## Ru3Al2Si3 (P-1), electrons
HSE06 with spin–orbit coupling results
Seebeck coefficient (1e+18 cm⁻³ doping, 600 K): -464 uV/K
Seebeck coefficient (1e+19 cm⁻³ doping, 600 K): -489 uV/K
Seebeck coefficient (1e+20 cm⁻³ doping, 600 K): -302 uV/K
Seebeck coefficient (1e+21 cm⁻³ doping, 600 K): -142 uV/K